SC16 GaAs (Pa-3); PET-MAD-S 1.6 (machine-learned potential); formation energy -0.28 eV per atom [experiment: GaAs (F-43m): formation enthalpy = -17 kcal/mol, or -0.369 eV/atom (298 K)]
Sn₃NbGa₂N₂ (P3m1); PBEsol; formation energy 0.00 eV per atom